Calculations on ZrTi2InC [P4/mmm] with PET-OMat-S (machine-learned potential) yield a modulus of rigidity (Hill average) of 80.14 GPa, a Young's modulus E in the Hill approximation of 201.0 GPa, a C11 of 262.8 GPa, a C12 of 90.52 GPa, a C13 of 63.87 GPa and a C33 of 263.3 GPa.
With EAM (force field), we obtain for CoNi3Pd2 [P2/m] a modulus of rigidity (Hill average) of 46.06 GPa, a Young's modulus E in the Hill approximation of 125.8 GPa, a νH of 0.366, a polycrystalline longitudinal elastic wave velocity vl of 4.678 km/s, a S-wave velocity of the polycrystalline material of 2.153 km/s and a Debye temperature (elastic) of 311.4 K.